First-principles data

Within r2SCAN+rVV10, BrOTl (No. 166) is found to have a density-of-states mass of the electrons of 0.148 mₑ, an electron mass in the lightest direction of 0.139 mₑ, an electron mass in the heaviest direction of 0.168 mₑ, an electrons' distance to the next band at their edge of 2.23 eV, a density-of-states mass of the holes of 6.802 mₑ and a hole mass in the lightest direction of 2.458 mₑ.